A neutral I vacancy (site 2 of 2) in Cs2SnBrI5 [I4mm] (36-atom cell) was studied in PBEsol, where its average outward displacement of the defect's nearest neighbors equals 0.240 angstrom and its largest displacement of a host atom equals 0.240 angstrom.